We ran HISS on a peroxy linkage formed by self-trapped holes (charge state +2) in an amorphous oxide of In and Ga in the atomic ratio 1:1 (Fermi level at the conduction band minimum, against the perfect film) (remark: a learned potential made the glass; not checked against measurements, and a related check on crystals missed) and found that its standard deviation over sites at the top of the valence band of the formation energy (charge +2) is 0.57 eV.
When the gas-phase DI process e⁻ + HNO3 → NO3⁺ (weakly associated fragments) + H + 2e⁻ (parent molecule: nitric acid) is calculated with CCSD(T)//ωB97X-D3(BJ), the thermochemical onset at 0 K is 15.68 eV.
We ran r²SCAN+rVV10 on the reaction Ru(dmbd)(CO)3 → Ru(CO)3* + dmbd* (Ru(dmbd)(CO)3 = tricarbonyl(2,3-dimethylbutadiene)ruthenium) at a full inhibitor layer of aniline (bound by aniline → C6H6N* + ½ H2; 4.5 per nm²) on bare TiN(100) slab (1.78 nm² cell) (remark: not checked against measurements; from a constrained structure, not a true saddle; the inhibitors move aside, over an unknown barrier) and found that its apparent barrier (transition state vs. separated reactants) is 5.49 eV and its change in transition-state energy due to the inhibitor (inhibited − uninhibited, most favorable site on each) is 6.55 eV.
When a Ta atom (bonded to 5 Cl, and to O of the surface) of intact adsorbed TaCl5 on (-111)-oriented monoclinic HfO2 after surface hydroxylation (2.3 × 10¹⁴ terminal and 2.3 × 10¹⁴ bridging OH groups/cm²) (coverage 0.76 per nm²) is calculated with r²SCAN+rVV10 (remark: a bond of the surface opens), the length of the shortest tantalum–chlorine bond is 2.32 Å, the longest Ta-Cl bond distance is 2.53 Å, the bond length between adsorbate Ta and surface O is 1.87 Å and the height h above the top non-H atom of the adsorbate-free slab is 1.3 Å.
We ran r²SCAN+rVV10//rev-vdW-DF2 on the reaction MoCp(CO)2(NO)* → MoCp(CO)2* + NO* on Mo(110) precovered with 1.7 (Cp) per nm² (1.75 nm² cell) (remark: the same calculation in rev-vdW-DF2 missed its lab check on clean surfaces' barriers; an adsorbed state may be short-lived; it may split as it lands; the barrier may be too high, as the path starts above the reactants' lowest state) and found that its ETS − EIS, with the adsorbed reactant as initial state is 0.62 eV.
We ran r²SCAN+rVV10 on an isolated W atom on unsupported graphene with a divacancy whose rim has 4 C sites occupied by N (where it lands, in a periodic sheet of 70 atoms) and found that its work function on the side with the atom is 3.90 eV.
When N on O's site in amorphous Ga-Zn oxide (Ga:Zn = 1:5) (at an O site originally bonded to Ga at 1.82 Å, Ga at 1.84 Å, Zn at 1.98 Å) is calculated with HISS (remark: a learned potential made the glass; not checked against measurements, and a related check on crystals missed; a single hole may be bound too weakly; one site in one model), the effective Hubbard correlation energy U of the defect is 1.53 eV.
When the aqueous cleavage of the Ge-Si bond of Ge(SiH3)(OH)2-SiH3 (a cluster model of SiGe) by HF2⁻ (3 further explicit waters, etchant at 1 mol/L, associative path) is calculated with r²SCAN-D4/SMD//B3LYP-D4 (remark: this method missed its lab check), the free energy of the pre-reaction complex with respect to the isolated reactants at 25 °C is 10.2 kJ/mol, the free energy of the Ge–F bond-forming transition state TS1 relative to the isolated reactants at 25 °C is 47.0 kJ/mol, the ΔG of the first intermediate (adduct) vs. separated reactants at 25 °C is 22.0 kJ/mol, the G_rel(TS2) at 25 °C (Ge–Si bond rupture, isolated reactants = 0) is 124.5 kJ/mol, the relative free energy of the bond-cleaved second intermediate bearing a new group on its center (25 °C, sum of isolated reactants set to zero) is 114.2 kJ/mol and the TS3 free energy referenced to the free reactants (H transfer, 25 °C) is 110.5 kJ/mol.
When the reaction Al* + F* + Hhfac(g) → Al(hfac)* + HF(g) at the added Al atom (originally bonded to 5 F) on α-AlF3(01-12) with an added AlF3 monomer (1.92 nm² cell) is calculated with RPBE//r²SCAN+rVV10 (remark: not checked against measurements; a state may be metastable), the reaction energy of the ligand's uptake is 0.69 eV.
When the elementary step Al(CH3)2I* + * → Al(CH3)2* + I* on Cu(111) is calculated with r²SCAN+rVV10//rev-vdW-DF2 (remark: this method puts whole depositions too far uphill), the reaction energy with each species adsorbed separately is 0.09 eV.
When hydroxylated monoclinic ZrO2(001) with 7.5 bridging OH per nm² and atomic H adsorbed (coverage 0.93 per nm²) is calculated with HSE06-D3//r²SCAN+rVV10 (remark: not checked against measurements), the electronic adsorption energy ΔE_ads, exothermic negative is -0.83 eV and the ΔE_ads relative to ½ H2(g) is 1.44 eV.
When the reaction O-H* + Ru(C6H6)(chd) → O-Ru(C6H6)(chd·H)* (Ru(C6H6)(chd) = (benzene)(1,3-cyclohexadiene)ruthenium) at a full inhibitor layer of (dimethylamino)trimethylsilane (bound by SiMe3(NMe2) + H* → SiC3H9* + C2H7N; 2.8 per nm²), less one molecule per cell, on a-SiO2 (4.1 OH/nm²) (1.45 nm² cell) is calculated with optB88-vdW//r²SCAN+rVV10 (remark: not checked against measurements; an unconfirmed saddle; one patch of a glass that a learned potential made; the slab has a lower form), the apparent barrier (transition state vs. separated reactants) is 0.46 eV, the activation energy from the adsorbed state is 1.37 eV and the change in transition-state energy due to the inhibitor (inhibited − uninhibited, most favorable site on each) is 0.98 eV.
We ran HSE06 on r²SCAN+rVV10 geometries on (Mg, Hf)-codoped w-AlN with Mg on 16.7% and Hf on 16.7% of cation sites ((0001) film at -1% biaxial strain, one quasi-random Al32Mg8Hf8N48 cell) (remark: this method missed its lab check) and found that its calculated electronic band gap (counting any defect levels) is 3.46 eV.
When the reaction N-H* + Ru(EtCp)2 → N-Ru(EtCp)* + EtCpH (Ru(EtCp)2 = bis(ethylcyclopentadienyl)ruthenium) at a full inhibitor layer of acetylacetone (enol) (bound by Hacac + NH2* → C5H7O2* + NH3; 3.4 per nm²), less one molecule per cell, on amorphous Si3N4 with 4.3 NH2 and 4.3 NH per nm² (1.16 nm² cell) is calculated with optB88-vdW//r²SCAN+rVV10 (remark: not checked against measurements; its edge-sharing tetrahedra may be unusually reactive; one patch of a glass that a learned potential made; the slab has a lower form), the apparent barrier (transition state vs. separated reactants) is 2.19 eV, the activation energy from the adsorbed state is 3.28 eV, the change in transition-state energy due to the inhibitor (inhibited − uninhibited, most favorable site on each) is 0.89 eV, the energy of the adsorbed products relative to the separated reactants is 1.43 eV and the E(separated products) − E(separated reactants) is 2.21 eV.
We ran rev-vdW-DF2 on Al(CH3CH(CH2)CH3)Br2 adspecies on the Al-terminated (110) surface of Al3Ta and found that its change in zero-point energy upon adsorption is -0.01 eV, its net adsorbate charge (Bader partitioning of the electron density) is -0.92 e, its ΔΦ (after minus before adsorption) at one adsorbate per 1.4 nm² is 0.27 eV and its highest harmonic vibrational frequency of the adsorbate is 2989 cm-1.
We ran rev-vdW-DF2 on adsorbed HF + adsorbed O → adsorbed OH + adsorbed F over Rh(111) (remark: not checked against measurements) and found that its reaction energy with each species adsorbed separately is 0.08 eV.
When the reaction Ni(dmap)2* → Ni(dmap)* + dmap* on Ni/Si-terminated NiSi(111) (dmap: 1-dimethylamino-2-propoxide) is calculated with harmonic transition-state theory on r²SCAN+rVV10//rev-vdW-DF2 (remark: the same calculation in rev-vdW-DF2 missed its lab check on barriers; the surface itself rearranges; DFT didn't follow the whole path), the log10 of the forward rate constant in s⁻¹ at 200 °C is 7.7, the log10 of the forward rate constant in s⁻¹ at 300 °C is 8.7, the log10 of the forward rate constant in s⁻¹ at 400 °C is 9.4, the log10(k_rev/s⁻¹) at 300 °C, per site at unit coverages is -19.6 and the common logarithm of the reaction probability per molecule striking the surface from the gas at 300 °C is 0.0.
When H on N's site in wurtzite AlN (P63mc) (charge +2, no free-carrier scattering, 1e20 defects/cm³, averaged over directions) is calculated with r²SCAN + T-matrix and Boltzmann transport (remark: this method missed its lab check on dopants that give free carriers; the defect's scattering is probably a little low), the reduction in lattice thermal conductivity at 300 K is 52 % and the additional thermal resistivity at 300 K is 3.2 m K/kW.
When a surface Ir atom (bonded to 9 Ir, and to O of the adsorbate; 0.1 Å above the adsorbate-free surface's top heavy atom; one of 3 alike) beside reacted N2O (split into N2 (on Ir) and O (on Ir)) on bare Ir(111) (coverage 0.98 per nm²) is calculated with r²SCAN on r²SCAN+rVV10 geometries (remark: other products may be lower), the ground-state Bader charge of Ir is 0.18 e, the Bader charge on Ir in the core-hole state, including the charge of the hole is 0.02 e and the initial-state Ir 4f7/2 CLS range over like atoms (max − min) is 0.06 eV.
When an O atom (neighbours Ga at 1.86 Å (which has 4 O), In at 2.20 Å (5 O), In at 2.32 Å (5 O), In at 2.43 Å (5 O); 2.75 Å from the defect) at an O vacancy holding one H (charge +1; as H on metal; the missing O was bonded to 1 In, 1 Ga and 1 Zn; nearest metals Zn at 1.8 Å, In at 2.0 Å, Ga at 2.8 Å, Zn at 3.0 Å and Zn at 3.3 Å) in amorphous InGaZnO4 with a low mass density of 5.24 g cm⁻³ is calculated with HSE06 on r²SCAN geometries (remark: such values missed their lab check; a learned potential made the glass; the structure isn't a minimum in HSE06; the sign means little, as η is near 1), the oxygen-17 quadrupolar coupling C_Q is 3.39 MHz and the η (EFG) is 0.97.
When the reaction O-H* + AlMe3 → O-AlMe2* + CH4 (AlMe3 = trimethylaluminium) at a full inhibitor layer of (dimethylamino)trimethylsilane (bound by SiMe3(NMe2) + H* → SiC3H9* + C2H7N; 2.7 per nm²) on amorphous Al2O3 with 7.2 OH per nm² (1.11 nm² cell, gas at 10 Pa) is calculated with transition-state theory on ωB97M-V//r²SCAN+rVV10 (remark: not checked against measurements; one patch of a glass that a learned potential made; the slab has a lower form; with estimated vibrations), the activation energy of the reaction from the adsorbed state, from the local Arrhenius slope at 250 °C is 0.75 eV, the log k (base 10, k in s⁻¹) for the surface reaction from the adsorbed state at 250 °C is 5.9, the log10 of the back-reaction rate constant in s⁻¹ at 250 °C is -9.8, the Ea for desorption of the gaseous product (Arrhenius, 250 °C) is 0.08 eV, the log10 of the desorption rate constant of the gaseous product in s⁻¹ at 250 °C is 12.3 and the decadic logarithm of the reaction probability per incident molecule at 250 °C is -4.1.
When rutile-structured TiO2 with 2 neodymium substituted for titanium and 1 missing oxygen atom per 8 formula units (lowest arrangement found, stress-free, space group P1, the ideal rutile cell's axes a ≤ b, single domain at 0 K and fixed strain) is calculated with PBEsol (remark: the same calculation in r2SCAN+rVV10 missed its lab check; the rutile cell is partly reconstructed; undoped rutile TiO2 comes out much too soft), the lowest principal value of the static dielectric constant κ is 12.3, the middle principal value of the diagonalised static permittivity tensor is 31.6 and the ε_static (largest eigenvalue) is 33.2.
When the Ru(PF3)_ads → Ru_ads + PF3_ads step on the Al-terminated RuAl(100) surface is calculated with r²SCAN+rVV10//rev-vdW-DF2 (remark: this method puts whole depositions too far uphill; an adsorbate has partly split), the reaction energy with each species adsorbed separately is 0.49 eV.
When an antiparallel bilayer of PtS2 sliding from AbC AcB to AbC BaC stacking (under a vertical pressure of 1 GPa, sites lettered from the bottom, anions in capitals) is calculated with LDA (remark: not checked against measurements), the lattice parameter fixed to that of the isolated monolayer is 3.519 Å, the change in electrostatic potential difference across the slab (vacuum above minus vacuum below) is -311.3 mV, the switchable out-of-plane polarization P_2D (half the absolute change in dipole per area) is 1.378 pC/m, the energy barrier to lateral sliding of the layers is 39.34 meV per unit cell, the sliding energy barrier per unit area is 3.669 meV Å⁻² and the interlayer shear strength is 916 MPa.
We ran PBEsol ΔSCF on HSE06 geometries on a Si atom (bonded to 3 O at 1.66 to 1.67 Å; 1.7 Å from the defect's centre; 3.7 Å into the amorphous SiO2 from the interface) at an O vacancy (charge -1; spin moment 1 μB; 2.7 Å into the amorphous SiO2 from the interface) in a stack of SiO2/Si3N4 (remark: atoms' shifts narrowly missed their lab check; one small model of the interface; the mean of any spin-split line; the frozen core made Si's shifts 12% too large in test molecules; includes this model's interface dipole) and found that its Si 2p core-level shift with respect to the mean binding energy in the interior of a-Si3N4 without the defect is -1.66 eV.
We ran PBE0-D3(BJ)//ωB97X-D3(BJ) on the dissociation of FeBr2(CO)2 into FeBr(CO)2 and Br in the gas phase (remark: not checked against measurements; a ground state's spin is unsure) and found that its bond dissociation energy at 0 K is 2.71 eV.
When a Ru vacancy in a stack of amorphous SiO2 between Ru(0001) electrodes with 1.1 more O per nm² (in the electrode's outer plane at interface 1, at a site bonded to 1 O + 9 Ru, 10.5×10¹³ per cm²) is calculated with r2SCAN (remark: one site in one model; only its sign was checked against measurements), the electron Schottky barrier shift (positive if the effective work function rises) is -0.04 eV.
When wurtzite-type Al0.67Sc0.33N with lutetium substituted on 12.5% of the cation sites (stress-free, one quasi-random Al26Sc16Lu6N48 cell) is calculated with PBEsol (remark: the same calculation in r2SCAN+rVV10 missed its lab check), the kt^2 is 32.6 %.
When bis(ethylcyclopentadienyl)ruthenium adsorbed on a full inhibitor layer of acetic acid (bound by AcOH + OH* → C2H3O2* + H2O; 3.9 per nm²), less one molecule per cell, on a-Ta2O5 (4.7 OH/nm²) (1.27 nm² cell, gas at 10 Pa) is calculated with transition-state theory on ωB97M-V//r²SCAN+rVV10 (remark: not checked against measurements; one patch of a glass that a learned potential made; the slab has a lower form; with estimated vibrations), the lg θeq for molecular adsorption at 250 °C, with no reactions considered is -0.3.
When the asymmetric 21.8° grain boundary (1 -5 3)/(1 -17 5) (Σ21) in fcc Al is calculated with LAK + Landauer transport (remark: the same calculation in r2SCAN missed its lab check), the specific resistance is 0.329 fΩ m², the mean reflection coefficient for electrons arriving from the (1 -5 3) grain is 30.8 %, the mean reflection coefficient for electrons arriving from the (1 -17 5) grain is 32.1 % and the Landauer conductance divided by cross-sectional area is 0.9557 ×10¹⁵ S/m².
We ran transition-state theory on HSE06-D3(BJ)//r²SCAN+rVV10 on the reaction Al(CH3)3(g) + H* → Al(CH3)2* + CH4(g) (exchange with a surface group; the molecule's C atom bonds to the surface group's H atom, and the rest of the molecule stays on the surface) at a surface P atom on H-terminated GaP(001)-(2×2) (one H on each dimer, 1.18 nm² cell) (remark: not checked against measurements) and found that its log10 of the reaction rate per free site in s⁻¹ from the gas at 1 Torr and 400 °C is 2.3, its log10 of the reaction rate per free site in s⁻¹ from the gas at 1 Torr and 550 °C is 1.9, its log10 of the reaction rate per free site in s⁻¹ from the gas at 1 Torr and 700 °C is 1.7, its log10 of the rate constant in s⁻¹ from the adsorbed state at 400 °C is 6.2, its log10 of the rate constant in s⁻¹ from the adsorbed state at 550 °C is 7.4 and its log10 of the rate constant in s⁻¹ from the adsorbed state at 700 °C is 8.1.
We ran harmonic transition-state theory on rev-vdW-DF2 on N(CH3)3* dissociation to CH3N(CH2)CH3* + H* on the Al3Sc(111) surface exposing both Al and Sc (remark: this method missed its lab check on barriers) and found that its log10 of the forward rate constant in s⁻¹ at 200 °C is 1.7, its log10 of the forward rate constant in s⁻¹ at 300 °C is 3.7, its log10 of the forward rate constant in s⁻¹ at 400 °C is 5.1, its log10(k_rev/s⁻¹) at 300 °C, per site at unit coverages is 2.8 and its common logarithm of the reaction probability per molecule striking the surface from the gas at 300 °C is -4.5.